CoLu6Ni4Rh (space group #139) by DFT-HSE06 (remark: doubtful) => ΔH_f -0.57 eV atom⁻¹
BBr2KO3Zn2 (space group #155) by DFT-r2SCAN => ΔH_f -1.96 eV atom⁻¹